dehydrated amorphous SiO₂ with strained, exposed Si sites and 1.4 free OH/nm², C atom (in C2H5; bonded to 2 H and C, and to Si of the surface) of reacted AlEt3 (split into C4H10Al (on O) and C2H5 (on Si)), areal coverage of 0.69 per square nanometer
functional: r²SCAN+rVV10
remark: one small patch, and a learned potential made the glass; the surface is metastable, as it has a lower form; other products may be lower
interatomic distance between bonded C and H atoms: 1.10 Å
C–C bond length: 1.53 Å
bond length between adsorbate C and surface Si: 1.84 Å
z coordinate relative to the highest non-hydrogen atom of the slab without adsorbate: 0.1 Å

amorphous form of InGaZnO₄, Zn atom (neighbours O at 1.92, 1.94, 2.02 and 2.03 Å; nearest metal Ga at 3.06 Å; 2.67 Å from the defect) at interstitial H (charge +1; as a hydroxyl; nearest metals Zn at 2.5 Å, Zn at 2.5 Å, In at 2.6 Å, Zn at 2.7 Å and Ga at 3.1 Å)
functional: LAK ΔSCF on r²SCAN geometries
remark: not checked against measurements; a learned potential made the glass; includes a lasting rearrangement of the glass; without the cell's charged background, about 0.2 eV higher per unit of positive charge
core-electron binding energy shift ΔCEBE of Zn 2p from the Zn mean in the defect-free film: -0.45 eV